DFT results

Compound & Symmetry & Case & Method & Remark & Result \\
\hline
Rh6PtGa & C2/m & neutral Pt vacancy, 32-atom cell, from the pure elements & HSE06 & doubtful: it includes the strain energy of another functional's geometry & formation energy 1.79 eV \\
Hf3Ge & P1 & - & r2SCAN & - & lattice constant a 5.431 Å; lattice constant b 8.199 Å; lattice constant c 8.199 Å \\